{"formula": "Ag₂HgSiSe₂S₂", "sg": "Fmm2, #42", "xc": "DFT (r2SCAN)", "elastic stiffness C44 [GPa]": 14.7, "elastic stiffness C55 [GPa]": 21.4, "elastic stiffness C66 [GPa]": 9.8}